Computed values

Compound & Space group & Theory & BSE binding energy of the lowest singlet exciton [eV] & First bright exciton energy above S1 [meV] & Energy difference ΔE between the first non-dark singlet state and the lowest singlet state [meV] & Total oscillator strength of the lowest bright exciton [per nm³] & Oscillator strength of the first bright exciton along its strongest polarization direction [per nm³] & Exciton singlet–triplet splitting [meV] \\
\hline
Li3Be2(PO4)F4 & I-4 & the Bethe-Salpeter equation (on r²SCAN's bands) & 1.710 & 724 & 80 & 0.24 & 0.7 & 214.8 \\